Relaxed structures from a DFT study of interstitial Cu at the In core of the Lomer edge dislocation in InP (F-43m)

They can include metastable forms and reference structures, such as a clean host or a free molecule. Learned potentials proposed many of the starting structures, and made any amorphous part.

The defect in the dipole's cell (CuIn280P280, charge +3), relaxed in r2SCAN with forces of up to 0.19 eV/Å left:
561
Lattice="20.6708 -20.9767 -2.0937 20.6722 20.9767 2.0832 0 0 16.707" pbc="T T T"
In 20.702 -18.764 -0.004
P 22.858 -17.255 -0.004
P 18.727 -17.214 -0.004
In 21.261 -12.772 -0.005
In 25.399 -12.805 -0.005
In 17.211 -12.665 -0.003
In 13.129 -12.467 -0.002
P 23.345 -11.265 -0.005
P 27.552 -11.346 -0.005
P 19.272 -11.198 -0.005
P 11.017 -11.113 -0.001
P 15.232 -11.116 -0.003
In 8.91 -6.966 0
In 13.094 -6.98 -0.002
In 17.208 -6.807 -0.006
In 21.21 -6.746 -0.005
In 25.36 -6.739 -0.005
In 29.582 -6.651 -0.005
In 33.801 -6.651 -0.006
P 11.009 -5.604 -0.002
P 6.925 -5.442 0.003
P 15.054 -5.378 -0.004
P 19.129 -5.207 -0.003
P 23.234 -5.225 -0.004
P 27.413 -5.177 -0.005
P 35.969 -5.176 -0.007
P 31.691 -5.062 -0.006
Cu 13.55 -3.526 -0.004
In 9.542 -1.295 -0.001
In 12.29 -1.07 -0.007
In 1.554 -0.765 0.001
In 5.693 -0.837 0
In 16.316 -0.846 -0.003
In 20.483 -0.761 -0.003
In 24.689 -0.737 -0.004
In 28.969 -0.652 -0.005
In 34.416 -0.653 -0.007
In 38.694 -0.738 -0.008
P 12.94 -2.637 2.041
P 20.23 -20.207 2.085
In 19.003 -15.751 2.084
In 23.123 -15.779 2.083
P 25.283 -14.316 2.083
P 21.106 -14.248 2.082
P 17.117 -14.09 2.085
In 23.366 -9.764 2.083
In 27.549 -9.796 2.083
In 11.009 -9.72 2.086
In 15.224 -9.725 2.085
In 19.29 -9.747 2.076
P 8.908 -8.35 2.092
P 13.122 -8.357 2.09
P 25.448 -8.257 2.083
P 17.245 -8.235 2.075
P 21.308 -8.22 2.084
P 29.619 -8.205 2.083
In 10.99 -4.223 2.098
In 7.003 -4.037 2.095
In 18.933 -3.761 2.096
In 23.029 -3.742 2.086
In 27.267 -3.665 2.083
In 36.121 -3.665 2.082
In 31.693 -3.513 2.083
P 9.075 -2.643 2.086
P 5.242 -2.27 2.091
P 16.818 -2.253 2.101
P 20.895 -2.209 2.088
P 25.05 -2.206 2.085
P 38.337 -2.207 2.081
P 29.365 -2.118 2.083
P 34.021 -2.119 2.082
In 8.518 2.016 2.09
In 13.525 2.042 2.093
In 4.212 2.193 2.088
In 17.831 2.192 2.084
In 22.013 2.215 2.086
In 26.103 2.245 2.085
In 37.282 2.244 2.08
In 29.916 2.752 2.083
In 33.468 2.751 2.082
P 11.023 3.221 2.087
P 6.471 3.606 2.089
P 15.578 3.615 2.09
P 19.853 3.72 2.085
P 23.986 3.764 2.086
P 27.809 4.066 2.084
P 35.575 4.065 2.081
P 31.693 4.466 2.083
In 8.945 8.021 2.088
In 13.098 8.023 2.089
In 17.313 8.174 2.088
In 21.449 8.202 2.087
In 25.497 8.315 2.085
In 29.575 8.51 2.084
P 11.02 9.612 2.088
P 15.16 9.632 2.088
P 19.365 9.711 2.088
P 23.433 9.774 2.087
P 27.476 9.863 2.085
In 25.502 14.133 2.088
In 17.352 14.239 2.087
In 21.501 14.23 2.087
P 23.582 15.749 2.086
P 19.474 15.751 2.086
In 15.093 -4.028 2.221
In 20.703 -18.764 4.173
P 22.86 -17.256 4.171
P 18.728 -17.213 4.173
In 21.26 -12.77 4.168
In 25.4 -12.805 4.171
In 17.213 -12.663 4.173
In 13.13 -12.464 4.174
P 23.347 -11.265 4.171
P 27.553 -11.347 4.171
P 19.273 -11.194 4.165
P 11.018 -11.111 4.176
P 15.234 -11.114 4.174
In 8.921 -6.958 4.181
In 13.079 -6.977 4.183
In 17.214 -6.848 4.183
In 21.214 -6.747 4.175
In 25.363 -6.739 4.172
In 29.584 -6.651 4.171
In 33.802 -6.65 4.171
P 11.011 -5.591 4.189
P 15.092 -5.48 4.235
P 6.931 -5.438 4.186
P 19.128 -5.228 4.178
P 23.239 -5.226 4.174
P 27.415 -5.176 4.172
P 35.97 -5.176 4.17
P 31.693 -5.061 4.171
In 9.604 -1.299 4.167
In 12.408 -1.251 4.177
In 1.563 -0.764 4.178
In 5.716 -0.834 4.178
In 16.34 -0.818 4.193
In 20.487 -0.76 4.179
In 24.691 -0.737 4.174
In 28.97 -0.652 4.172
In 34.417 -0.652 4.17
In 38.698 -0.738 4.169
P 7.968 0.6 4.175
P 14.091 0.603 4.167
P 3.754 0.747 4.177
P 18.3 0.756 4.178
P 22.488 0.773 4.175
P 26.701 0.826 4.173
P 36.686 0.826 4.169
P 30.577 1.373 4.171
P 32.809 1.372 4.171
In 11.022 4.826 4.178
In 6.661 5.108 4.177
In 15.382 5.114 4.18
In 19.589 5.196 4.174
In 23.709 5.227 4.174
In 27.693 5.496 4.172
In 35.69 5.495 4.17
In 31.691 5.815 4.171
P 8.921 6.449 4.176
P 13.122 6.451 4.177
P 17.43 6.662 4.177
P 21.604 6.726 4.175
P 25.595 6.888 4.173
P 29.586 7.125 4.172
P 33.797 7.126 4.17
In 11.021 11.176 4.177
In 15.163 11.183 4.177
In 19.344 11.213 4.177
In 23.409 11.217 4.177
In 27.478 11.256 4.175
P 17.262 12.72 4.176
P 25.443 12.721 4.178
P 13.092 12.772 4.176
P 21.397 12.755 4.176
In 19.691 17.235 4.175
In 23.798 17.208 4.175
P 21.828 18.76 4.174
P 20.23 -20.206 6.261
In 19.005 -15.751 6.261
In 23.124 -15.78 6.258
P 25.286 -14.318 6.259
P 21.108 -14.247 6.256
P 17.118 -14.09 6.261
In 19.305 -9.764 6.262
In 23.371 -9.765 6.26
In 27.552 -9.796 6.26
In 11.011 -9.722 6.268
In 15.227 -9.722 6.264
P 8.911 -8.351 6.268
P 13.121 -8.361 6.272
P 17.268 -8.263 6.268
P 25.452 -8.257 6.26
P 21.315 -8.224 6.261
P 29.621 -8.205 6.26
In 11.015 -4.197 6.275
In 7.028 -4.017 6.269
In 15.011 -4.006 6.286
In 18.915 -3.765 6.267
In 23.025 -3.741 6.262
In 27.266 -3.665 6.26
In 36.123 -3.665 6.259
In 31.694 -3.512 6.259
P 9.096 -2.614 6.275
P 12.942 -2.617 6.259
P 5.251 -2.266 6.267
P 16.797 -2.268 6.268
P 20.885 -2.217 6.264
P 25.048 -2.207 6.262
P 38.34 -2.207 6.258
P 29.365 -2.118 6.26
P 34.022 -2.119 6.259
In 8.523 2.015 6.266
In 13.519 2.014 6.266
In 4.214 2.192 6.265
In 17.832 2.199 6.268
In 22.012 2.216 6.264
In 26.103 2.245 6.262
In 37.283 2.245 6.257
In 29.917 2.752 6.26
In 33.469 2.751 6.259
P 11.023 3.218 6.264
P 6.474 3.604 6.263
P 15.568 3.602 6.262
P 19.855 3.724 6.264
P 23.987 3.765 6.263
P 27.809 4.065 6.26
P 35.576 4.065 6.258
P 31.693 4.466 6.259
In 8.945 8.019 6.265
In 13.098 8.022 6.265
In 17.312 8.173 6.266
In 21.449 8.202 6.263
In 25.498 8.315 6.262
In 29.578 8.511 6.26
P 11.021 9.611 6.265
P 15.16 9.631 6.265
P 19.365 9.71 6.265
P 23.433 9.774 6.264
P 27.477 9.862 6.263
In 25.508 14.137 6.268
In 17.354 14.24 6.264
In 21.503 14.231 6.264
P 23.585 15.749 6.264
P 19.476 15.752 6.264
In 20.703 -18.763 8.349
P 22.859 -17.253 8.349
P 18.728 -17.212 8.35
In 21.267 -12.779 8.348
In 25.403 -12.806 8.347
P 23.35 -11.268 8.348
P 27.554 -11.348 8.348
P 19.282 -11.208 8.349
In 17.2 -6.835 8.348
In 21.212 -6.747 8.349
In 25.363 -6.738 8.348
In 29.585 -6.651 8.348
In 33.804 -6.65 8.347
P 15.097 -5.444 8.35
P 23.239 -5.227 8.349
P 27.416 -5.176 8.348
P 35.972 -5.176 8.347
P 31.693 -5.061 8.348
In 24.69 -0.737 8.35
In 28.97 -0.652 8.349
In 34.417 -0.652 8.347
In 38.698 -0.737 8.346
P 26.701 0.826 8.35
P 36.686 0.826 8.346
P 30.577 1.373 8.348
P 32.81 1.372 8.348
In 27.693 5.495 8.348
In 35.691 5.496 8.345
In 31.693 5.816 8.347
P 29.586 7.124 8.347
P 33.798 7.127 8.345
In 17.214 -12.664 8.35
In 13.131 -12.466 8.352
P 11.016 -11.12 8.353
P 15.234 -11.117 8.351
In 8.928 -6.954 8.354
In 13.098 -6.957 8.353
P 11.017 -5.589 8.357
P 6.94 -5.431 8.357
P 19.129 -5.23 8.35
In 9.625 -1.258 8.362
In 12.411 -1.265 8.356
In 1.563 -0.763 8.355
In 5.716 -0.831 8.356
In 16.329 -0.826 8.352
In 20.483 -0.762 8.351
P 7.955 0.611 8.354
P 14.086 0.602 8.354
P 3.752 0.748 8.354
P 18.293 0.748 8.352
P 22.486 0.771 8.351
In 11.023 4.824 8.354
In 6.663 5.104 8.353
In 15.377 5.104 8.353
In 19.59 5.2 8.352
In 23.709 5.227 8.351
P 8.922 6.447 8.353
P 13.121 6.449 8.353
P 17.426 6.657 8.353
P 21.606 6.728 8.352
P 25.595 6.887 8.35
In 11.022 11.176 8.353
In 15.164 11.183 8.353
In 19.346 11.213 8.353
In 23.411 11.217 8.354
In 27.481 11.257 8.351
P 17.264 12.72 8.353
P 25.445 12.721 8.355
P 13.094 12.772 8.353
P 21.399 12.755 8.353
In 19.695 17.236 8.351
In 23.806 17.211 8.351
P 21.834 18.761 8.35
P 20.23 -20.207 10.438
In 19.005 -15.751 10.438
In 23.123 -15.779 10.438
P 25.284 -14.316 10.437
P 21.107 -14.246 10.44
P 17.118 -14.09 10.439
In 19.305 -9.764 10.434
In 23.371 -9.766 10.436
In 27.552 -9.796 10.436
In 11.011 -9.722 10.437
In 15.227 -9.722 10.438
P 8.91 -8.351 10.44
P 13.121 -8.361 10.434
P 17.268 -8.263 10.429
P 25.452 -8.257 10.436
P 21.316 -8.224 10.436
P 29.621 -8.205 10.436
In 11.012 -4.192 10.437
In 7.029 -4.019 10.446
In 15.008 -4.005 10.412
In 18.916 -3.765 10.433
In 23.026 -3.741 10.437
In 27.267 -3.665 10.437
In 36.123 -3.665 10.435
In 31.694 -3.512 10.436
P 9.091 -2.612 10.447
P 5.251 -2.267 10.443
P 16.798 -2.271 10.436
P 20.886 -2.217 10.438
P 25.049 -2.207 10.438
P 38.34 -2.207 10.434
P 29.365 -2.118 10.437
P 34.023 -2.119 10.435
In 8.522 2.017 10.443
In 13.521 2.014 10.441
In 4.213 2.194 10.442
In 17.832 2.199 10.438
In 22.013 2.216 10.438
In 26.104 2.245 10.438
In 37.283 2.246 10.434
In 29.917 2.753 10.436
In 33.47 2.752 10.436
P 11.024 3.217 10.443
P 6.472 3.605 10.443
P 15.569 3.603 10.444
P 19.856 3.724 10.439
P 23.987 3.765 10.439
P 27.81 4.066 10.437
P 35.577 4.067 10.435
P 31.694 4.467 10.436
In 8.946 8.019 10.441
In 13.098 8.022 10.441
In 17.313 8.173 10.439
In 21.448 8.201 10.441
In 25.497 8.315 10.439
In 29.574 8.507 10.437
P 11.021 9.611 10.441
P 15.16 9.631 10.441
P 19.365 9.71 10.44
P 23.432 9.773 10.44
P 27.476 9.861 10.438
In 25.516 14.143 10.441
In 17.355 14.24 10.441
In 21.507 14.232 10.44
P 19.479 15.752 10.44
P 23.589 15.751 10.439
P 12.942 -2.618 10.453
In 20.701 -18.764 12.526
P 22.858 -17.255 12.526
P 18.727 -17.213 12.526
In 21.26 -12.77 12.529
In 25.4 -12.805 12.526
In 17.214 -12.663 12.527
In 13.13 -12.464 12.529
P 23.346 -11.265 12.526
P 27.552 -11.347 12.525
P 19.273 -11.195 12.532
P 11.018 -11.111 12.53
P 15.234 -11.115 12.527
In 8.92 -6.958 12.527
In 13.079 -6.975 12.522
In 17.214 -6.848 12.512
In 21.214 -6.747 12.523
In 25.363 -6.739 12.524
In 29.584 -6.651 12.525
In 33.802 -6.65 12.524
P 11.01 -5.592 12.52
P 15.093 -5.48 12.464
P 6.929 -5.44 12.528
P 19.129 -5.229 12.522
P 23.239 -5.226 12.525
P 27.415 -5.176 12.525
P 35.97 -5.176 12.524
P 31.693 -5.061 12.524
In 9.61 -1.284 12.547
In 12.398 -1.235 12.525
In 1.563 -0.764 12.532
In 5.716 -0.834 12.531
In 16.343 -0.819 12.51
In 20.489 -0.76 12.523
In 24.692 -0.737 12.526
In 28.97 -0.652 12.525
In 34.417 -0.652 12.524
In 38.698 -0.737 12.522
P 7.963 0.605 12.533
P 14.098 0.603 12.54
P 3.754 0.748 12.53
P 18.302 0.755 12.526
P 22.489 0.773 12.527
P 26.702 0.826 12.527
P 36.686 0.826 12.522
P 30.577 1.373 12.524
P 32.81 1.373 12.524
In 11.022 4.826 12.529
In 6.661 5.108 12.53
In 15.382 5.114 12.526
In 19.589 5.196 12.53
In 23.709 5.226 12.528
In 27.693 5.495 12.526
In 35.691 5.496 12.524
In 31.692 5.816 12.525
P 8.921 6.449 12.53
P 13.122 6.451 12.53
P 17.43 6.662 12.528
P 21.604 6.726 12.53
P 25.595 6.887 12.527
P 29.586 7.124 12.527
P 33.798 7.126 12.524
In 11.022 11.176 12.529
In 15.165 11.183 12.529
In 19.345 11.213 12.528
In 23.411 11.218 12.527
In 27.48 11.257 12.525
P 17.263 12.721 12.529
P 25.445 12.721 12.525
P 13.094 12.772 12.529
P 21.399 12.755 12.528
In 19.695 17.236 12.528
In 23.806 17.211 12.528
P 21.834 18.761 12.527
In 15.089 -4.024 14.475
P 20.224 -20.206 14.615
In 19.004 -15.752 14.615
In 23.123 -15.78 14.614
P 25.284 -14.316 14.614
P 21.106 -14.248 14.615
P 17.117 -14.09 14.615
In 23.366 -9.764 14.614
In 27.549 -9.795 14.613
In 11.01 -9.72 14.619
In 15.224 -9.725 14.615
In 19.29 -9.748 14.62
P 8.907 -8.351 14.616
P 13.122 -8.357 14.614
P 25.448 -8.257 14.613
P 17.246 -8.236 14.621
P 21.308 -8.22 14.614
P 29.619 -8.205 14.613
In 10.986 -4.217 14.607
In 7.003 -4.037 14.619
In 18.934 -3.761 14.603
In 23.03 -3.742 14.613
In 27.267 -3.665 14.613
In 36.121 -3.665 14.612
In 31.694 -3.512 14.613
P 9.07 -2.64 14.619
P 5.241 -2.27 14.617
P 16.82 -2.254 14.603
P 20.896 -2.21 14.614
P 25.051 -2.206 14.615
P 38.337 -2.207 14.611
P 29.365 -2.118 14.614
P 34.021 -2.119 14.612
In 8.517 2.018 14.619
In 13.527 2.042 14.611
In 4.211 2.193 14.619
In 17.831 2.192 14.619
In 22.013 2.215 14.616
In 26.103 2.245 14.615
In 37.282 2.245 14.611
In 29.917 2.752 14.613
In 33.469 2.751 14.613
P 11.023 3.221 14.619
P 6.47 3.607 14.619
P 15.579 3.616 14.617
P 19.854 3.72 14.619
P 23.986 3.764 14.616
P 27.809 4.065 14.615
P 35.576 4.065 14.612
P 31.693 4.466 14.613
In 8.945 8.021 14.618
In 13.098 8.023 14.617
In 17.313 8.174 14.617
In 21.449 8.202 14.617
In 25.497 8.315 14.615
In 29.577 8.511 14.614
P 11.021 9.612 14.618
P 15.16 9.632 14.618
P 19.365 9.711 14.617
P 23.433 9.774 14.616
P 27.477 9.862 14.614
In 25.507 14.135 14.615
In 17.353 14.239 14.617
In 21.503 14.231 14.616
P 23.584 15.749 14.614
P 19.476 15.752 14.616
P 12.94 -2.637 14.659
P 7.929 0.615 16.707
P 14.111 0.635 16.706
P 18.28 0.734 16.705
P 3.74 0.75 16.707
P 22.485 0.771 16.704
P 26.7 0.826 16.704
P 36.684 0.826 16.699
P 30.576 1.373 16.701
P 32.808 1.372 16.701
In 11.023 4.829 16.706
In 6.661 5.107 16.707
In 15.382 5.115 16.707
In 19.59 5.199 16.706
In 23.709 5.227 16.705
In 27.693 5.496 16.703
In 35.69 5.495 16.7
In 31.691 5.815 16.701
P 8.921 6.45 16.707
P 13.122 6.453 16.707
P 17.431 6.664 16.706
P 21.605 6.728 16.706
P 25.595 6.888 16.704
P 29.586 7.125 16.702
P 33.797 7.126 16.7
In 11.021 11.176 16.707
In 15.163 11.183 16.706
In 19.344 11.213 16.706
In 23.409 11.216 16.705
In 27.477 11.255 16.702
P 17.262 12.72 16.706
P 25.442 12.721 16.704
P 13.092 12.772 16.706
P 21.397 12.755 16.705
In 19.69 17.235 16.704
In 23.797 17.209 16.703
P 21.828 18.76 16.703
